Simulation summary

| formula | case | theory | remark | C_Q (e²qQ/h) of ²H [MHz] | electric field gradient asymmetry parameter |
|---|---|---|---|---|---|
| a-InGaZnO (In:Ga:Zn = 4:2:3) | H atom (neighbours Ga at 1.52 Å (which has 3 O); nearest O at 2.15 and 2.50 Å) at an O vacancy holding one H (charge -1; as H on metal; the missing O was bonded to 2 In and 2 Ga; nearest metals In at 1.5 Å, Zn at 1.7 Å, In at 2.3 Å, Ga at 2.8 Å and Ga at 3.7 Å) | r²SCAN | such values missed their lab check, which had only other elements; a learned potential made the glass; metals trap two of the electrons, and in HSE06 such forms are almost never as stable as charge +1 | 0.087 | 0.01 |
| amorphous InGaZnO4 of low density (4.75 g/cm³) | H atom (neighbours In at 1.83 Å (which has 4 O), In at 2.16 Å (4 O), In at 2.21 Å (5 O); nearest O at 2.55 and 2.81 Å) at an O vacancy holding one H (charge +1; as H on metal; the missing O was bonded to 3 In; nearest metals In at 1.9 Å, In at 2.1 Å, In at 2.1 Å, Zn at 3.2 Å and Zn at 3.4 Å) | HSE06 on r2SCAN geometries | such values missed their lab check, which had only other elements; a learned potential made the glass | 0.047 | 0.67 |